First-principles data

Task: estimate the r²SCAN-D4/SMD//B3LYP-D4 result for Si–N bond rupture upon H3PO4 attack on the silicon nitride model compound Si(NH2)2F-NHSiH3 in aqueous media (1 further explicit water, etchant at 1 mol/L, an alternative to the lowest path found, associative path) (remark: this method missed its lab check; ωB97M-V's Si-N barriers are far below those from measured etch rates).
Answer: Gibbs energy barrier at 25 °C (largest rise from the reactants or any minimum reached first) 43.1 kJ/mol

Task: estimate the harmonic transition-state theory on optB88-vdW//rev-vdW-DF2 result for CH3NC(CH3)NCH* dissociation to CH3NC(CH3)N* + CH* on RuAl(100)-Al (remark: the same calculation in rev-vdW-DF2 missed its lab check on barriers).
Answer: log10 of the forward rate constant in s⁻¹ (200 °C) 3.8, log10 of the forward rate constant in s⁻¹ (300 °C) 5.5 and log10 of the forward rate constant in s⁻¹ (400 °C) 6.7

Task: estimate the PBEsol on r²SCAN+rVV10 geometries result for a free-standing (001) film of 6 cation layers cut from polar orthorhombic (Pca21) HfO2 (polar axis c, 1×2 cell, with 1 × (OH⁻ added on the positive face and H⁺ added on the negative face) per 52 Å² cell) (remark: not checked against measurements; includes the effect of the field from its faces' net charge).
Answer: excess energy per surface area (mean of both faces, relative to the crystal and free H2O at 0 K) 1.538 J/m² and energy relative to the bulk monoclinic (P21/c) phase and free H2O at 0 K 479.0 meV per cation

Task: estimate the HSE06-D3(BJ)//r²SCAN+rVV10 result for the reaction O-AlMeCl* + H2O → O-AlCl(OH)* + CH4 (co-reactant's ligand exchange; following O-H* + AlMe2Cl → O-AlMeCl* + CH4; the grafted Al is bonded to one O and one OH of the surface) on amorphous InGaZnO4 with 6.9 OH per nm² (1.16 nm² cell) (remark: not checked against measurements; one patch of a glass that a learned potential made).
Answer: adsorption energy before reaction (negative if bound) -0.81 eV